Simulation summary

At the HSE06 + SOC level, holes in the valence band of A-La2O3 shows a (S²σ/τ)_max at T = 300 K of 35 ×10¹⁰ W/(m K² s), a (S²σ/τ)_max at T = 600 K of 53 ×10¹⁰ W/(m K² s) and a (S²σ/τ)_max at T = 900 K of 59 ×10¹⁰ W/(m K² s).
According to r2SCAN + SOC, holes in the valence band of monoclinic ordered Mg0.5Cd0.5O (Cm, No. 8) has a (S²σ/τ)_max at T = 300 K of 16 ×10¹⁰ W/(m K² s), a (S²σ/τ)_max at T = 600 K of 22 ×10¹⁰ W/(m K² s) and a (S²σ/τ)_max at T = 900 K of 30 ×10¹⁰ W/(m K² s).
At the r2SCAN + SOC level, holes in ZnIn2SnAs4 (I-42m) (remark: The undoped crystal's own electrons and holes change the coefficient by 10 μV/K or more up to 10¹⁸ per cm³ at 300 K, up to 10¹⁹ at 600 K and up to 10¹⁹ at 900 K, and the second set's often at heavier doping and lower temperature too. Those values, of which some even have their sign reversed, hang on the gap, and on giving electrons and holes the same relaxation time. r2SCAN usually makes a gap too narrow. HSE06 gives these bands a gap of 0.49 eV) shows a highest power factor normalised by the relaxation time at 300 K with a Seebeck coefficient of magnitude no less than 100 microvolts per K of 6.0 ×10¹⁰ W/(m K² s) and a highest power factor normalised by the relaxation time at 600 K with a Seebeck coefficient of magnitude no less than 100 microvolts per K of 28 ×10¹⁰ W/(m K² s).
According to HSE06, conduction-band electrons in rhombohedral CuSmO2 (R-3m, No. 166) has a (S²σ/τ)_max at T = 300 K of 12 ×10¹⁰ W/(m K² s), a (S²σ/τ)_max at T = 600 K of 31 ×10¹⁰ W/(m K² s) and a (S²σ/τ)_max at T = 900 K of 54 ×10¹⁰ W/(m K² s).
At the r2SCAN + SOC level, holes in the valence band of chalcopyrite GaAgSe2 (I-42d, No. 122) (remark: The undoped crystal's own electrons and holes change the coefficient by 10 μV/K or more up to 10¹⁸ per cm³ at 900 K, and the second set's often at heavier doping and lower temperature too. Those values hang on the gap, and on giving electrons and holes the same relaxation time. r2SCAN usually makes a gap too narrow. HSE06 gives these bands a gap of 1.41 eV) shows a (S²σ/τ)_max at T = 300 K of 10 ×10¹⁰ W/(m K² s), a (S²σ/τ)_max at T = 600 K of 29 ×10¹⁰ W/(m K² s) and a (S²σ/τ)_max at T = 900 K of 45 ×10¹⁰ W/(m K² s).
At the HSE06 + SOC level, conduction-band electrons in monoclinic AgAsSe3F6 (C2/m, No. 12) shows a (S²σ/τ)_max at T = 300 K of 6.6 ×10¹⁰ W/(m K² s), a (S²σ/τ)_max at T = 600 K of 12 ×10¹⁰ W/(m K² s) and a (S²σ/τ)_max at T = 900 K of 15 ×10¹⁰ W/(m K² s).
According to HSE06 + SOC, conduction-band electrons in tetragonal GaCd2AgSe4 (I-42m, No. 121) has a (S²σ/τ)_max at T = 300 K of 1.4 ×10¹⁰ W/(m K² s), a (S²σ/τ)_max at T = 600 K of 3.7 ×10¹⁰ W/(m K² s) and a (S²σ/τ)_max at T = 900 K of 6.6 ×10¹⁰ W/(m K² s).
At the HSE06 + SOC level, holes in the valence band of hexagonal LiAsF6·3H2O (P63mc, No. 186) shows a (S²σ/τ)_max at T = 300 K of 11 ×10¹⁰ W/(m K² s), a (S²σ/τ)_max at T = 600 K of 18 ×10¹⁰ W/(m K² s) and a (S²σ/τ)_max at T = 900 K of 27 ×10¹⁰ W/(m K² s).